the gas-phase dissociative electron attachment e⁻ + SiF2I2 → SiF2I + I⁻ / ωB97M-V//ωB97X-D3(BJ) (remark: not checked against measurements) / Eth (thermochemical, 0 K): 0.23 eV
the gas-phase ion-pair formation e⁻ + TaO(NH2)2 → Ta(NH2)2⁺ + O⁻ + e⁻ / CCSD(T)//ωB97X-D3(BJ) (remark: not checked against measurements; a ground state's spin is unsure) / Eth (thermochemical, 0 K): 13.38 eV
gas-phase dissociative electron attachment e⁻ + pyridine → C5H4N⁻ (SMILES [c]1ccncc1) + H / CCSD(T)//ωB97X-D3(BJ) (remark: not checked against measurements) / Eth (thermochemical, 0 K): 3.28 eV
gas-phase ion-pair formation e⁻ + AlH2(tBu) → AlH(tBu)⁺ + H⁻ + e⁻ / B2GP-PLYP-D3(BJ)//ωB97X-D3(BJ) (remark: not checked against measurements) / Eth (thermochemical, 0 K): 9.31 eV
gas-phase dissociative ionization e⁻ + VO(OMe)2 → VO(OMe) + OCH3⁺ (rearranged) + 2 e⁻ / r²SCAN-D4//ωB97X-D3(BJ) (remark: not checked against measurements) / Eth (thermochemical, 0 K): 12.06 eV
the gas-phase dissociative ionization e⁻ + Me2C=CH2 → CH3C(CH)CH3 + H⁺ + 2 e⁻, parent molecule: isobutene / ωB97M-V//ωB97X-D3(BJ) / Eth (thermochemical, 0 K): 18.24 eV
gas-phase ion-pair formation e⁻ + [LiH]2 → LiH⁺ (as loosely held pieces) + LiH⁻ + e⁻ / PBE0-D3(BJ)//ωB97X-D3(BJ) (remark: not checked against measurements) / Eth (thermochemical, 0 K): 9.18 eV
the gas-phase dissociative electron attachment e⁻ + Cu(acac)(CO) → Cu(CO)⁻ (as loosely held pieces) + acac, acac: acetylacetonato / r²SCAN-D4//ωB97X-D3(BJ) (remark: not checked against measurements; a ground state's spin is unsure) / Eth (thermochemical, 0 K): 4.16 eV
H⁺ fragment ion production via e⁻ + SiH3F → SiH2F + H⁺ + 2e⁻ in the gas phase / ωB97M-V//ωB97X-D3(BJ) (remark: not checked against measurements) / Eth (thermochemical, 0 K): 17.46 eV
the gas-phase dissociative electron attachment e⁻ + SeHF → SeH⁻ + F / B2GP-PLYP-D3(BJ)//ωB97X-D3(BJ) (remark: not checked against measurements) / Eth (thermochemical, 0 K): 1.13 eV
gas-phase dissociative electron attachment e⁻ + GaMe2(OiPr) → GaMe2 + OiPr⁻ / r²SCAN-D4//ωB97X-D3(BJ) (remark: not checked against measurements) / Eth (thermochemical, 0 K): 2.27 eV
gas-phase ion-pair dissociation e⁻ + AlH2Br → AlH2⁺ + Br⁻ + e⁻ / B2GP-PLYP-D3(BJ)//ωB97X-D3(BJ) (remark: not checked against measurements) / Eth (thermochemical, 0 K): 8.22 eV
gas-phase dissociative ionization e⁻ + SeCl(OMe) → SeCl + OCH3⁺ (rearranged) + 2 e⁻ / CCSD(T)//ωB97X-D3(BJ) (remark: not checked against measurements) / Eth (thermochemical, 0 K): 9.54 eV
gas-phase ion-pair formation e⁻ + GeH2(NMe3) → GeH(NMe3)⁺ + H⁻ + e⁻ / CCSD(T)//ωB97X-D3(BJ) (remark: not checked against measurements) / Eth (thermochemical, 0 K): 8.29 eV
Br⁺ fragment ion production via e⁻ + TaBr2 → TaBr + Br⁺ + 2e⁻ in the gas phase / PBE0-D3(BJ)//ωB97X-D3(BJ) (remark: not checked against measurements; includes a large, rough spin-orbit shift; a ground state's spin is unsure) / Eth (thermochemical, 0 K): 16.40 eV
dissociative attachment of an electron to an isolated AlCl3(thf) molecule to give atomic chlorine and an AlCl2(thf)⁻ anion made up of loosely bound fragments, thf: tetrahydrofuran / ωB97M-V//ωB97X-D3(BJ) (remark: not checked against measurements) / Eth (thermochemical, 0 K): 3.86 eV
gas-phase dissociative ionization e⁻ + ZnMe(NHMe) → ZnMe⁺ + NHMe + 2 e⁻ / CCSD(T)//ωB97X-D3(BJ) (remark: not checked against measurements) / Eth (thermochemical, 0 K): 10.66 eV
reaction LuBr2(g) + e⁻ → LuBr⁺(g) + Br(g) + 2e⁻ / r²SCAN-D4//ωB97X-D3(BJ) (remark: not checked against measurements) / Eth (thermochemical, 0 K): 11.01 eV
gas-phase ion-pair dissociation e⁻ + MnBr3 → MnBr2⁺ + Br⁻ + e⁻ / B2GP-PLYP-D3(BJ)//ωB97X-D3(BJ) (remark: not checked against measurements) / Eth (thermochemical, 0 K): 8.04 eV
gas-phase dissociative electron attachment e⁻ + InMe3(OMe2) → InMe3⁻ + Me2O / r²SCAN-D4//ωB97X-D3(BJ) (remark: not checked against measurements) / Eth (thermochemical, 0 K): 0.19 eV
the gas-phase ion-pair formation e⁻ + ZnMe(nPr) → ZnMe⁻ + nPr⁺ (rearranged) + e⁻ / ωB97M-V//ωB97X-D3(BJ) (remark: not checked against measurements) / Eth (thermochemical, 0 K): 9.20 eV
gas-phase ion-pair formation e⁻ + TiF4(thf) → TiF3(thf)⁺ + F⁻ + e⁻, thf: tetrahydrofuran / ωB97M-V//ωB97X-D3(BJ) (remark: not checked against measurements) / Eth (thermochemical, 0 K): 8.74 eV
dipolar dissociation (DD) channel e + MoO2H2 → H⁻ + [MoO2H]⁺ + e (gas phase, rearranged cation) / CCSD(T)//ωB97X-D3(BJ) (remark: not checked against measurements; some of this molecule's thresholds have a large triples correction) / Eth (thermochemical, 0 K): 10.49 eV
gas-phase ion-pair formation e⁻ + C6H5I → Ph⁺ + I⁻ + e⁻, parent molecule: iodobenzene / B2GP-PLYP-D3(BJ)//ωB97X-D3(BJ) (remark: not checked against measurements) / Eth (thermochemical, 0 K): 8.15 eV